Calculated properties

Task: estimate the optB88-vdW//rev-vdW-DF2 result for H2 on the (211) surface of iridium precovered with 9.1 hydrogen atoms per nm² (1.09 nm² cell) (remark: the same calculation in rev-vdW-DF2 missed its lab check on clean surfaces).
Answer: adsorption energy E_ads (negative = bound) -0.09 eV

Task: estimate the PBEsol ΔSCF on r2SCAN+rVV10 geometries result for an Al atom (in C2H5Al; bonded to 2 C, and to 3 Ta of the surface) of reacted AlMe2Cl (split into C2H5Al (on Ta), H (on Ta) and Cl (on Ta)) on bare Ta(110) (coverage 0.81 per nm²) (remark: not checked against measurements; other products may be lower).
Answer: ΔBE(Al 2p3/2) vs. Al bonded to 2 C and Cl in AlMe2Cl(g) (adsorbate-free surface work function added) -2.95 eV

Task: estimate the r2SCAN ΔSCF on r2SCAN+rVV10 geometries result for a surface Hf atom (bonded to 6 O, and to 2 F of the adsorbate; 1.6 Å below the adsorbate-free surface's top heavy atom) beside reacted F2 (split into 2 × F (on Hf)) on HfO2(-111) (monoclinic, hydroxylated, 2.3 terminal OH + 2.3 bridging OH + 2.3 H2O per nm²) (coverage 0.76 per nm²) (remark: its lab check passed, but had no case like this; its calibration, in a metal, may not carry over; other products may be lower; less sure for a transition metal in a compound).
Answer: Hf 4f7/2 binding energy (referenced to the vacuum level of the adsorbate-free surface, calibrated to one measured line) 21.13 eV

Q: What does rev-vdW-DF2 give for a 3-atom Fe cluster on Si(111), with one CH3 on each top Si atom (lowest form found, unreacted with the surface) (remark: the same calculation in r2SCAN+rVV10 missed its lab check; may include a change of the surface itself; an atom lies within the surface; the lowest form lies wholly beneath the top layer; the flat form isn't level)?
A: The energy gain per atom on clustering of isolated adatoms (positive if clustering is favourable) is 0.26 eV and the detachment energy of one atom to an isolated adatom is 0.54 eV.

Q: What does DD-PBE0 on HSE06 geometries give for the Cd_Ga–Sn_Ga complex in wurtzite gallium(III) nitride (charge +1, spin 1/2, about Cs symmetry, nucleus: Ga with 4 N at 1.92 to 1.98 Å, 5.2 Å from the atom with the most spin, mean of 2 alike)?
A: The ⁶⁹Ga quadrupole coupling constant is 12.9 MHz and the Voronoi spin population of the atom is 0.003 electrons.

Task: estimate the DFT-r2SCAN result for the Hf_Al–H_i complex in rhombohedral LAO (charge +1, C1 symmetry) (remark: may depend on the cell's size and k-points).
Answer: length of the defect's H-O bond 1.539 Å and total magnetic moment (spin contribution) 1 μ_B

Task: estimate the HSE06 on r2SCAN geometries result for a Zn atom (bonded to 4 O; 2.55 Å from the defect) at interstitial H (charge +1; as a hydroxyl; nearest metals Ga at 2.5 Å, Zn at 2.6 Å, In at 3.0 Å, Zn at 3.0 Å and Zn at 3.1 Å) in amorphous In-Ga-Zn oxide (In:Ga:Zn = 1:3:6) (remark: such values missed their lab check; a learned potential made the glass; the sign means little, as η is near 1).
Answer: ⁶⁷Zn quadrupolar coupling constant C_Q -19.9 MHz

Task: estimate the r2SCAN on HSE06 geometries result for the Ga_Hf–Y_Zr complex in HZO (Pc, monoclinic) (polar orthorhombic phase, Hf and Zr in alternate (001) planes, charge -1, spin 1/2, about C1 symmetry, nucleus: O with 1 Ga at 2.00 Å, 1 Hf at 2.29 Å and 1 Y at 2.42 Å, with the most spin) (remark: this charge is never the stable one; in a test radical the isotropic part was over 25% off the all-electron value).
Answer: ¹⁷O A_iso -91.6 MHz and electron–nuclear dipolar coupling constant T for ¹⁷O (A∥ = A_iso + 2T) -110 MHz

Q: What does HSE06 on r2SCAN geometries give for a Zn atom (bonded to 4 O; 3.74 Å from the defect) at an O vacancy holding one H (charge +1; as H on metal; the missing O was bonded to 1 Ga and 2 Zn; nearest metals Ga at 1.7 Å, Zn at 2.0 Å, Zn at 2.2 Å, Zn at 2.9 Å and Zn at 3.8 Å) in amorphous ternary oxide containing gallium and zinc in a mole ratio of 1 to 1 (remark: such values missed their lab check; a learned potential made the glass)?
A: The ⁶⁷Zn quadrupolar coupling constant C_Q is -12.6 MHz.

Task: estimate the HSE06 (partly with r2SCAN force constants) + T-matrix and Boltzmann transport result for the point defect P_Be in wurtzite beryllia (P63mc, hexagonal) (charge +1, no free-carrier scattering, 1e20 defects/cm³, averaged over directions) (remark: the same calculation in r2SCAN missed its lab check on dopants that give free carriers; the defect's scattering is probably a little low; from a small supercell, whose images affect the defect strongly).
Answer: lattice thermal conductivity at room temperature with defect scattering from force-constant changes only 129 W/(m·K)

Q: What does optB86b-vdW on r2SCAN geometries give for the point defect Mn_Pt in cubic platinum dialuminide (Fm-3m, cubic) (remark: not checked against measurements)?
A: The solution energy of Mn relative to bulk Mn and bulk Pt is 3.23 eV.

Task: estimate the DFT-HSE06 result for the Hf_Si–Hf_Si complex in β-silicon nitride (in its lowest form at each charge) (remark: the supercell may bias an open shell's anisotropy; not checked against measurements).
Answer: change in formation energy per unit tensile biaxial strain in the (001) plane for charge state -1 with the Fermi level at the valence band maximum -463 meV/%, dE_f/dε for uniaxial stress ∥ [100] (ε > 0 in tension, q = -1, E_F = E_VBM, min. over orientations) -174 meV/% and max. dE_f/dε over orientations (uniaxial stress ∥ [100], tensile ε > 0, q = -1, E_F = E_VBM) -56 meV/%

Task: estimate the rev-vdW-DF2 result for the reaction Al(CH3CH(CH2)CH3)(MeCp)* → Al(MeCp)* + CH3CH(CH2)CH3* on Al-terminated D023-ZrAl3(110) (remark: the saddle has no imaginary mode on a rigid slab).
Answer: Al–C distance in the transition state, breaking bond 2.37 Å, net Bader charge of the adsorbate at the transition state -0.80 e and ZPE correction to the forward barrier -0.01 eV

Task: estimate the rev-vdW-DF2 result for the band of the Ru-O stretch of O bonded to C and Ru (2 modes per cell) at the reacting site before the step W(CO)5* → W(CO)4* + CO* (earlier: W(CO)6 dissociates at its bond to CO) on pristine Ru(0001) (1.0 nm² cell) (remark: not checked against measurements).
Answer: IR intensity per cell with the field normal to the surface 0.3 km/mol

Q: What does harmonic transition-state theory on rev-vdW-DF2 give for decomposition of adsorbed Hf(NH2)(HF)F3 to adsorbed Hf(NH2)F3 and adsorbed HF on Hf/N-terminated HfN(100) (remark: this method missed its lab check on barriers; freeing the products takes more than this barrier; a reactant or product has no intact minimum)?
A: The decadic logarithm of the forward rate coefficient in s⁻¹ at 200 °C is 10.0, the decadic logarithm of the forward rate coefficient in s⁻¹ at 300 °C is 10.5 and the decadic logarithm of the forward rate coefficient in s⁻¹ at 400 °C is 10.8.

Task: estimate the G0W0@ωB97X-D3(BJ)//ωB97X-D3(BJ) result for gaseous PdCl2(cod) (name: dichloro(1,5-cyclooctadiene)palladium) (remark: not checked against measurements).
Answer: E_B of occupied level 19 (numbered from the HOMO, degenerate levels grouped) 17.7 eV, E_B of occupied level 20 (numbered from the HOMO, degenerate levels grouped) 18.5 eV, E_B of occupied level 21 (numbered from the HOMO, degenerate levels grouped) 19.3 eV, E_B of occupied level 22 (numbered from the HOMO, degenerate levels grouped) 20.8 eV, E_B of occupied level 23 (numbered from the HOMO, degenerate levels grouped) 22.6 eV and E_B of occupied level 24 (numbered from the HOMO, degenerate levels grouped) 22.7 eV